DFT results

Task: estimate the r²SCAN result for ZrRhPdSn (F-43m).
Answer: volume 17.5 A^3/atom

Task: estimate the r2SCAN+rVV10 result for RbCu2SbBr6 (R-3).
Answer: volume 34.1 A^3/atom

Task: estimate the r2SCAN+rVV10 result for Sr2RhPdBi2 (Ibam).
Answer: volume 27.3 A^3/atom

Task: estimate the r²SCAN result for Zr11Rh4In9 (Cmmm).
Answer: volume 20.8 A^3/atom